compound & case & theory & remark & absolute IR intensity A per cell (E-field perpendicular to the surface) [km/mol] \\
\hline
low-cristobalite SiO2(101) (single-silanol coverage: 4.9 nm⁻²) & band of the bend of OH bonded to Si (mixed with the Si-O stretch of OH bonded to Si; motion of the slab's own bonds; one mode per cell) at the reacting site before the step O-H* + Hf(NEtMe)4 → O-Hf(NEtMe)3* + HNEtMe, cell area 1.6 nm² & DFT-PBEsol & not checked against measurements & 11 \\